Pb₂In₂O₅ in Ima2 | SevenNet-l3i5 (machine-learned potential) | lowest optical phonon at the zone centre (negative if imaginary) 47.76 cm⁻¹
GaBP2 in P-4m2, on the lattice of InBP2 | SevenNet-0 (machine-learned potential) | lowest optical phonon at the zone centre (negative if imaginary) 155.4 cm⁻¹
LuNi2Si2 in I4/mmm, -1% biaxial strain in the (001) plane | r²SCAN | lowest optical phonon at the zone centre (negative if imaginary) 143.1 cm⁻¹
MgSiO₃ in C2/m, under uniaxial strain of +2.25% in the [010] direction | SevenNet-0 (machine-learned potential) | lowest optical phonon at the zone centre (negative if imaginary) 141.7 cm⁻¹
RbSe₄I in F4̄3m | RPBE | lowest optical phonon at the zone centre (negative if imaginary) -129.5 cm⁻¹
ordered HgS₀.₅Se₀.₅ in Amm2 | rev-vdW-DF2 | lowest optical phonon at the zone centre (negative if imaginary) 17.27 cm⁻¹
ordered In₀.₂₅Ga₀.₂₅Al₀.₅P in R3m | SevenNet-l3i5 (machine-learned potential) | lowest optical phonon at the zone centre (negative if imaginary) 55.49 cm⁻¹
TaMo₅ in P2/m | PW91 | lowest optical phonon at the zone centre (negative if imaginary) 122.4 cm⁻¹